Simulation summary

Crystal; Case; Functional; Remark; Specific resistance added to the clean boundary's [fΩ m²]; Specific resistance [fΩ m²]; Mean electron reflection probability [%]; Landauer conductance per area [×10¹⁵ S/m²]
P at the Σ7 (321)[-111] symmetric tilt grain boundary in bcc Mo; substituting for Mo, 1.08 solute atoms per nm²; LAK + Landauer transport; "the same calculation in r2SCAN missed its lab check on pure metals' clean boundaries; may not be converged"; 0.075; 0.877; 50.1; 0.5715
Sn at the (11-21)[1-100] symmetric tilt grain boundary in hcp Ru; substituting for Ru, 2.39 solute atoms per nm²; PBEsol + Landauer transport; "the same calculation in r2SCAN missed its lab check on pure metals' clean boundaries; may not be converged"; 0.162; 0.559; 46.6; 0.8330